Q: What does r2SCAN give for RbIrS2 (space group R-3m) (remark: without LO-TO splitting)?
A: The ω_max(Γ) is 346 1/cm.

Experimentally, unstrained CdSe (zincblende, F-43m) has a zone-centre TO phonon of 169 cm⁻¹ (300 K).
Q: What does PET-OMat-S (machine-learned potential) give for zincblende cadmium selenide ((110) in-plane biaxial strain of -1%) (remark: without LO-TO splitting)?
A: The ω_max(Γ) is 159 1/cm.

Q: What does PBEsol give for RbCsGaF5 (space group Pmmm) (remark: without LO-TO splitting)?
A: The ω_max(Γ) is 498 1/cm.

Task: estimate the r2SCAN result for Fr2AuCl5 (space group P4/mmm) (on the lattice of Fr2CuCl5) (remark: without LO-TO splitting).
Answer: ω_max(Γ) 280 1/cm